## a rearranged form of amorphous InGaZnO4 with OH, after replacing 5.2 OH per nm² by F, 1.16 nm² cell
r2SCAN+rVV10 results
remark: one patch of a glass that a learned potential made
mean Bader charge (added F bonded to 1 Ga and 1 In): -0.75 e
mean F-In bond length (added F bonded to 1 Ga and 1 In): 2.148 Å
mean F-Ga bond length (added F bonded to 1 Ga and 1 In): 1.891 Å

## clean (111) facet of Cu, reaction [C6H4S]H* + RuO4 → [C6H4S]ORuO2(OH)* at a full inhibitor layer of benzenethiol (bound by PhSH → C6H5S* + ½ H2; 5.4 per nm²), 1.48 nm² cell, gas at 10 Pa
transition-state theory on r2SCAN+rVV10 results
remark: not checked against measurements; with estimated vibrations
decadic logarithm of the reverse reaction rate constant, k in s⁻¹, at 250 °C: -4.6
lg of the reactive collision probability at the surface at 250 °C: -5.2

## (CH3)3SiCl adsorbed on bare Al(111), coverage 0.91 per nm², intact
r2SCAN+rVV10 results
remark: this method missed its lab check
energy of adsorption, negative when adsorption is favorable: -0.38 eV

## the reaction CH3CH2CH2* → CH3CHCH2* + H* on Al/Ir-terminated IrAl(110)
harmonic transition-state theory on rev-vdW-DF2 results
remark: this method missed its lab check on barriers
log10 kf(200 °C) in s⁻¹: 7.7
log10 kf(300 °C) in s⁻¹: 8.6
log10 kf(400 °C) in s⁻¹: 9.2
log10(k_rev/s⁻¹) at 300 °C, per site at unit coverages: 2.3

## Si3N4, Si knock-on, β-Si3N4 structure, bonded to 4 N, 182-atom cell at 0 K, kicked about 3° off [-1010], 55° from pointing at a bonded neighbour, on a line that passes 0.9 Å from the N atom 3.2 Å ahead, one trajectory after a recoil of 74 eV
r2SCAN molecular dynamics results
distance of the primary knock-on atom (PKA) from its initial position at 37.54 fs: 4.66 angstrom
distance of the primary knock-on atom (PKA) from its initial position at 54.43 fs: 5.10 angstrom
distance of the primary knock-on atom (PKA) from its initial position at 83.56 fs: 5.33 angstrom
distance of the primary knock-on atom (PKA) from its initial position at 123.54 fs: 5.00 angstrom
distance of the primary knock-on atom (PKA) from its initial position at 184.74 fs: 4.90 angstrom
distance of the primary knock-on atom (PKA) from its initial position at 275.5 fs: 5.61 angstrom

## dissociative electron capture by gaseous AlCl(NiPr2) to give Al(NiPr2) + Cl⁻
B2GP-PLYP-D3(BJ)//ωB97X-D3(BJ) results
remark: not checked against measurements
thermodynamic threshold energy at 0 K: -0.18 eV

## TaSi2 (No. 180), fluorine interstitial migration
r²SCAN results
remark: not checked against measurements
activation barrier for 3D migration neglecting zero-point vibrational energy: 0.60 eV
activation barrier for 3D migration including zero-point vibrational energy: 0.58 eV

## gas-phase reaction Sn(NMe2)4 + NH3 → Sn(NH2)(NMe2)3 + HNMe2
PBE0-D3(BJ) results
remark: not checked against measurements; the barrier from the reactants' complex may be much higher
ΔH‡ (298 K), one step, relative to separated reactants: 25.1 kJ mol⁻¹
entropy change from separated reactants to the transition state of one step (298 K, 1 bar): -151 J/(mol K)

## isolated neutral C–Xe atom pair, lowest electronic state found, head-on collision, by centre-of-mass energy
scalar-relativistic CCSD(T) results
remark: not checked against measurements
turning-point distance for a collision energy of 1 eV: 1.951 angstrom
turning-point distance for a collision energy of 3 eV: 1.716 angstrom
turning-point distance for a collision energy of 10 eV: 1.449 angstrom
turning-point distance for a collision energy of 30 eV: 1.203 angstrom
turning-point distance for a collision energy of 100 eV: 0.922 angstrom
turning-point distance for a collision energy of 300 eV: 0.663 angstrom

## gas-phase ion-pair formation e⁻ + W(SiMe3)F5 → W(SiMe3)F4⁺ + F⁻ + e⁻
PBE0-D3(BJ)//ωB97X-D3(BJ) results
remark: not checked against measurements; a ground state's spin is unsure
thermodynamic threshold energy at 0 K: 8.62 eV

## reaction LaOBr(g) + e⁻ → LaBr⁻(g) + O(g)
B2GP-PLYP-D3(BJ)//ωB97X-D3(BJ) results
remark: not checked against measurements; spin-contaminated
thermodynamic threshold energy at 0 K: 6.69 eV

## amorphous In-Zn oxide (In:Zn = 1:5), O atom (bonded to 4 Zn; 2.95 Å from the defect) at an O vacancy holding one H (charge +1; as H on metal; the missing O was bonded to 1 In and 3 Zn; nearest metals Zn at 1.9 Å, Zn at 2.0 Å, In at 2.4 Å, Zn at 2.8 Å and Zn at 3.1 Å)
HSE06 on r2SCAN geometries results
remark: such values missed their lab check; a learned potential made the glass
nuclear quadrupole coupling constant C_Q of ¹⁷O: 2.06 MHz

## PtAl2 (No. 225), carbon interstitial, most stable site, C next to 1 Pt and 4 Al, host Pt displaced off the lattice sites, C taken from diamond
RPBE on rescaled r2SCAN geometries results
remark: not checked against measurements; a lower, broken-up form of the interstitial isn't counted
E_sol (no ZPE): 2.60 eV

## clean (0001) facet of Co, reaction Ru(EtCp)2 → C14H17Ru* + H* (by C-H scission; Ru(EtCp)2 = bis(ethylcyclopentadienyl)ruthenium) at a full inhibitor layer of aniline (bound by aniline → C6H6N* + ½ H2; 2.0 per nm²), less one molecule per cell,, 1.47 nm² cell
rev-vdW-DF2//r2SCAN+rVV10 results
remark: not checked against measurements
reaction energy from the separated reactants to the adsorbed products: -1.29 eV

## Mo(HCl)NCl3(ads) on β-Mo2N(001) (Mo/N-term.)
rev-vdW-DF2 results
remark: some starts fell apart, so it may be short-lived
shortest bond between an Mo atom of the adsorbate and an Mo atom of the surface: 2.75 angstrom
closest Cl(ads)–Mo(surf) contact: 2.45 angstrom
closest N(ads)–Mo(surf) contact: 2.06 angstrom
maximum Mo–Cl bond distance in the adsorbate: 2.85 angstrom
adsorbate Cl–H bond length: 1.30 angstrom
adsorbate Mo–N bond length: 1.74 angstrom

## Rh (No. 225), unsupported (110) film with a thickness of 0.67 nm, made, 5 atomic layers
PBEsol on rescaled r2SCAN geometries results
remark: this method missed its lab check on elements' work functions
electron work function: 4.65 eV